Compound & Space group & System & Functional & Theoretical energy band gap [eV] \\
\hline
ScCu2GaO4(11-20) & P-3m1 & slab thickness = 7.7 Å & LDA & 0.90 \\